Simulation summary

crystal, symmetry, case, theory, remark, surface energy [J/m²]
RbCl, Pm-3m, "(110) surface, 13.7 Å film", PBE+D3(BJ), doubtful: it includes the strain energy of another functional's geometry, 0.30
anatase HfO2, -, "(110) facet, 5.7 Å slab", LDA, doubtful: it includes the strain energy of another functional's geometry, 1.77